Simulation summary

| formula | symmetry | method | G_VRH [GPa] | aggregate Young's modulus Y (VRH) [GPa] | c11 [GPa] | c12 [GPa] | c13 [GPa] | c33 [GPa] |
|---|---|---|---|---|---|---|---|---|
| BiAsTe2 | P3m1 | MACE-MPA-0+D3(BJ) (machine-learned potential) | 16.02 | 43.12 | 74.13 | 30.76 | 37.89 | 58.38 |